First-principles data

Crystal; Case; Theory; Remark; Ionization energy [eV]
NiO2 (nickel(IV) oxide); 2D form, bilayer, one layer rotated by 180°, O directly above Ni; DFT (LDA); -; 8.16
BSe (boron monoselenide); 2D form, 2L, θ = 180°, Se atop Se; mBEEF; -; 5.97
Te2As2S; 2D form; sX-LDA; -; 5.31
Ga2TeSe; sheet, two layers, turned 180°, Se over Ga; PBEsol+D3(BJ); doubtful; 4.76